| Compound | Symmetry | Functional | Atomic volume [A^3/atom] |
|---|---|---|---|
| monoclinic CaSeF | C2/m, #12 | PBEsol+D3 | 20.2 |
| trigonal NbWMoTe6 | P3m1, #156 | rev-vdW-DF2 | 26.8 |